Relaxed structures from a DFT study of the gas-phase oxidative addition NiCl2 + CH3OH → NiH(CH3O)Cl2

They can include metastable forms and fragments. Learned potentials proposed many of the starting structures.

A free molecule (1 C, 2 Cl, 4 H, 1 Ni and 1 O atoms, triplet), relaxed in ωB97X-D3(BJ):
9
pbc="F F F"
Ni 1.189 0.072 0.8
C -1.229 -0.313 -0.813
H -1.708 0.384 -0.093
H -0.715 0.335 -1.554
H -1.97 -0.968 -1.293
O -0.266 -1.023 -0.126
Cl 0.055 0.502 2.516
Cl 2.431 0.222 -0.888
H 2.213 0.789 1.453
